Computed values

Ca2LaBiO6 (space group R-3); SevenNet-l3i5 (machine-learned potential); cell volume per atom 15.8 Å³ per atom
In4Bi (space group P-3m1); HSE06; enthalpy of formation 0.03 eV/atom
Al2BP3 (space group P3m1), P = 1.5 GPa; PBE0; calculated lowest direct bandgap 2.844 eV
Ga2O3 (space group Pbcn), -1% biaxial strain in the (100) plane; r2SCAN+D3(BJ)-ATM; mean high-frequency relative permittivity 4.179; zero-frequency electronic refractive index (directional average) 2.044; vs experiment: unstrained Ga2O3 (C2/m): refractive index 1.92 (at 589 nm); unstrained Ga2O3 (β, C2/m): electronic permittivity 3.57
Li2HgSiSe4 (space group I-42m); PBEsol; cell volume per atom 23.5 Å³ per atom
Sn5S2Se2Te (space group R3m), biaxial ε_∥ = +2.4%, (10-10) plane; r2SCAN (remark: doubtful: the cells may differ in a second way, such as a distortion that only some of them made, so their differences needn't come from the stated change); strain energy per atom 4.707 meV/atom
CaMgZnAl (space group F-43m); OFR2; density of states within about 0.2 eV of the Fermi energy 0.296 states/eV per atom; avg. Fermi velocity v_F 9.442 10⁵ m/s
V2W2CN (space group I-4m2); PBEsol+DMFT; maximum long-time d-shell magnetic moment in the paramagnetic phase 0.144 μ_B; instantaneous d-shell moment (maximum over sites) 1.788 μ_B; effective mass enhancement 1.182